First-principles data

formula	space group	expt.	theory	result
NiLaGe2	Cmcm, No. 63	-	anisotropic Eliashberg theory in r2SCAN	anisotropic Migdal–Eliashberg critical temperature Tc calculated with r²SCAN 0.4 K
manganese orthotellurate (Mn3TeO6)	R-3, No. 148	-	r2SCAN+U	formation energy -1.80 eV/atom
monoclinic scandium oxyfluoride	-	-	HSE06	κL along the highest-κL direction (BTE, HSE06, 300 K) 8.76 W/m·K
Zr5ScN6	C2/m, No. 12	-	r²SCAN	ρ 6.79 g/cm3; energy relative to competing phases 6 meV atom⁻¹; cohesive energy per atom 7.09 eV/atom; total density of states (TDOS) at EF 0.28 per eV per atom
AlCdCuTe3	Cm, No. 8	-	HSE06	HSE06 lattice thermal conductivity in the a direction at 300 K from the phonon BTE 4.76 W/m·K; phononic thermal conductivity κph parallel to the crystallographic b axis at 300 K from the BTE at the HSE06 level 5.81 W/m·K; component of the lattice thermal conductivity tensor along c at 300 K (DFT-HSE06, BTE) 4.87 W/m·K; phonon MFP at 50% of cumulative κL at 300 K from the HSE06 Boltzmann transport equation 135.0 nm; average isotopically pure lattice thermal conductivity at 300 K (BTE, HSE06) 5.22 W/m·K; four-phonon scattering rate normalized to the total rate for heat-carrying phonons at 300 K (BTE at the HSE06 level) 16.0 %
InCdSbTe	R3m, No. 160	-	r2SCAN+rVV10	magnetic moment per atom 0.00 μB per atom
AlGaCu2SeS3	P1, No. 1	-	derived from AMSET without the carriers' screening of phonons (r2SCAN's bands fitted to HSE06's, with spin-orbit coupling), and from the phonons' Boltzmann equation (r2SCAN)	peak p-type ZT at 600 K with the lattice thermal conductivity scaled from 300 K 0.234
IrSc2Li	Fm-3m, No. 225	-	r²SCAN	ρ 6.93 g/cm3; energy relative to competing phases -29 meV atom⁻¹; cohesive energy per atom 4.87 eV/atom; total density of states (TDOS) at EF 0.59 per eV per atom
Zr4AlSe8 (100) surface	F-43m, No. 216	-	r²SCAN	γ_surf 0.28 J m-2
Nb4N5	I4/m	-	r²SCAN	K0 290 GPa
In3AsP2	Cc, No. 9	-	HSE06 with spin-orbit coupling where it matters, averaged at 300 K, over all directions	average hole effective mass (HSE06) 0.49 m_0
Zr5N6	C2/m, No. 12	-	phonons alone in r2SCAN, at 300 K	electronic mean free path ℓ at T = 300 K from r²SCAN, with any spin–orbit coupling correction included 3.9 nm; intrinsic (phonon-limited) resistivity ρ at 300 K 42.56 uOhm cm
barium dititanate (BaTi2O5)	Pnma, No. 62	BaTi2O5 (monoclinic, C2): density = 5.2 g/cm³ (single crystal)	r²SCAN	ρ 4.72 g/cm3; energy relative to competing phases 1 meV atom⁻¹; cohesive energy per atom 6.60 eV/atom
AuPd7As2	I4/mmm, No. 139	-	r²SCAN	magnetic moment per atom 0.00 μB per atom
HfZr9In2	P4/mmm	-	r²SCAN	magnetic moment per atom 0.00 μB per atom
FeTb3B7	Cmcm, No. 63	-	r²SCAN	ρ 8.02 g/cm3; energy relative to competing phases 12 meV atom⁻¹; total density of states (TDOS) at EF 0.18 per eV per atom